According to r2SCAN+rVV10, Ag2Sc2NpSe6 in C2/m has an electron DOS mass mde of 7.3 m₀, an effective density of states in the conduction band at room temperature of 5e+20 cm⁻³, an energy of the next same-spin conduction band above the lowest conduction band of 0.00 eV, a mh of 0.80 m₀, a density-of-states mass md* for holes of 1.3 m₀ and a valence band effective density of states Nv at room temperature of 3.8e+19 cm⁻³.
According to r²SCAN, antiperovskite SnFe₃C has a reflectivity for light of wavelength 450 nm of 45 %, a reflectivity for light of wavelength 550 nm of 46 %, a reflectivity for light of wavelength 633 nm of 45 % and a reflectivity for light of wavelength 650 nm of 46 %.
According to r²SCAN, CsRb3K2F6 in C2/m has a shortest Rb–F bond length of 2.71 Å, a shortest K–F bond length of 2.72 Å and a shortest Cs–F bond length of 2.90 Å.
According to r²SCAN, Hf₄Se₅S in C2/m has an unscreened free-electron (Drude) plasma energy of 2.82 eV, a lowest principal unscreened plasma frequency of 0.99 eV, a lowest plasmon energy ħω_pl of 1.12 eV, a photon-energy span of the clear window above the plasmon of 0.04 eV, a solar absorptance at zero transmittance of 55 % and a light transmittance τv of a 10 nm layer of 27 %.
At the r²SCAN level, Au₇Cu₅La in Imm2 shows an imaginary part of the interband dielectric function at 0.5 eV of 116, an imaginary part of the interband dielectric function at 0.75 eV of 76, an imaginary part of the interband dielectric function at 1 eV of 56, an imaginary part of the interband dielectric function at 1.25 eV of 31, an imaginary part of the interband dielectric function at 1.5 eV of 22 and an imaginary part of the interband dielectric function at 2 eV of 13.
According to r2SCAN + SOC, Na2NbSe3 in P-1 has a magnitude of the valence-band spin splitting of 0.00 meV, an α (VB spin splitting) of 0.00 eV Å, a conduction-band spin splitting of 0.00 meV and a linear spin-splitting coefficient of the conduction band of 0.00 eV Å.
According to r2SCAN+rVV10, TaCrTe₄ in C2/m has a plasma frequency of 1.55 eV, an RMS Fermi velocity of 4.74 ×10⁵ m/s, an interconnect figure of merit ρλ of 105 ×10⁻¹⁶ Ω m², a lowest plasma frequency ωp of 0.23 eV, an ωp,max of 2.25 eV and a ρ × λ (best axis) of 52.8 ×10⁻¹⁶ Ω m².
According to r²SCAN, Cu6ZnIn in P-6m2 has a minimum Cu–Cu interatomic distance of 2.51 Å, a shortest Cu–Zn bond length of 2.63 Å and a shortest Cu–In bond length of 2.64 Å.